Simulation summary

Formula & Symmetry & Case & Method & Valence band maximum below the vacuum level [eV] \\
\hline
HgZn$_{2}$S$_{2}$Se & Imm2 & (100) facet, thickness t = 3.9 Å & HSE06@PBE & 6.5 \\
MgScSe$_{2}$I & I-4m2 & (100) facet, thickness t = 6.4 Å & DFT (PBEsol) & 4.9 \\